Computed values

When C_O-V_O in HZO (No. 7) (polar orthorhombic phase, Hf and Zr in alternate (001) planes, charge +3, spin 1/2, on the O site with 1 Hf and 2 Zr at a mean 2.11 Å and the O site with 2 Hf and 1 Zr at a mean 2.11 Å, about C1 symmetry, nucleus: C with 1 O at 1.40 Å, 2 Hf at 2.19 to 2.42 Å and 1 Zr at 2.27 Å, part of the defect and with the most spin) is calculated with DFT-HSE06, the principal ¹³C hyperfine value (smallest in size) is 1.66 MHz, the principal ¹³C hyperfine value (middle in size) is -7.90 MHz, the principal ¹³C hyperfine value (largest in size) is 187 MHz and the core-polarization part of the isotropic ¹³C hyperfine coupling is -73.7 MHz. We ran optB88-vdW//rev-vdW-DF2 on Ru2Al3 (No. 139) (remark: not checked against measurements) and found that its harmonic free energy of formation at 200 °C is -0.665 eV/atom, its harmonic free energy of formation at 300 °C is -0.661 eV/atom and its harmonic free energy of formation at 400 °C is -0.656 eV/atom. When the short-circuited TiN(111)/wz-Al0.67Sc0.33N(0001)/TiN(111) heterostructure with each electrode terminated by its Ti plane (8 cation planes thick, ordered alloy with zigzag chains of the rarer cation, rock-salt TiN strained to fit the film, abrupt single-domain model, with 1 N added for each outermost cation at its top interface, polarized away from the top interface, planes counted from the interface that the polarization points away from) is calculated with r²SCAN+rVV10 (remark: not checked against measurements; the electrode is strained by up to 5.6%; an electrode reconstructed), the mean cation Bader charge in cation plane 7 is 2.22 e and the mean cation Bader charge in cation plane 8 is 1.77 e. When polar orthorhombic (Pca21) HfO2 with Sr on 3.12% of the cation sites and compensating vacancies on 1.56% of the O sites (clamped to the polar phase's (111) plane at +1% biaxial strain, in its own lowest orientation, one quasi-random Hf31SrO63 cell) is calculated with DFT-PBEsol (remark: not checked against measurements), the shortest edge of the pseudocubic cell is 5.044 Å, the middle edge of the pseudocubic cell is 5.081 Å and the longest edge of the pseudocubic cell is 5.262 Å. We ran ωB97X-D3(BJ) on gaseous MnMe2 (name: dimethylmanganese) and found that its Mn-C distance (center to ligand) is 2.085 Å and its C-Mn-C angle is 180 degrees. When the gas-phase reaction MoO2Cl2 + H2O → MoO2Cl(OH) + HCl is calculated with transition-state theory on r²SCAN-D4//PBE0-D3(BJ) (remark: not checked against measurements; the barrier from the reactants' complex may be much higher), the log10 of the rate per molecule in s⁻¹ under 100 Pa of the co-reactant (200 °C) is -1.7, the log10 of the rate per molecule in s⁻¹ under 100 Pa of the co-reactant (300 °C) is -0.9 and the log10 of the rate per molecule in s⁻¹ under 100 Pa of the co-reactant (400 °C) is -0.3. When the close-packed step with a triangular microfacet (type B) between (111) terraces of rhodium metal (No. 225) (unreconstructed, monatomic step, from vicinal (331), terrace width 5.4 Å) is calculated with r²SCAN+rVV10 on rescaled PBEsol geometries (remark: such dipoles came out smaller than the few measured ones), the step dipole moment per period (positive if it lowers the work function) is 0.175 D. We ran r²SCAN+rVV10 on a full inhibitor layer of imidazole (bound by imidazole → imidazole*) on amorphous Al2O3 surface bearing 7.2 OH groups per nm² (1.11 nm² slab cell, inhibitor loading 1.8 molecules/nm²) (remark: this method missed its lab check on layers' densities and losses; one more molecule would fit; one patch of a glass that a learned potential made; the slab has a lower form) and found that its mean reaction energy per molecule is -1.31 eV and its reaction energy of putting back the most weakly held molecule is -1.12 eV.